We ran PBE+D3(BJ) on neutral V_Bi (next to 1 Se and 5 Te) in Bi1 Sb1 Se1 Te2 in P1, triclinic (30-atom cell) and found that its mean radial displacement of the defect's first coordination shell (positive outward) is -0.061 Å and its largest displacement of a host atom is 0.452 Å.
We ran DFT (PBEsol) on neutral Sn_Co in Heusler TiCo2Sn in Fm-3m, cubic (32-atom cell) and found that its mean radial displacement of the defect's first coordination shell (positive outward) is 0.138 Å and its largest displacement of a host atom is 0.159 Å.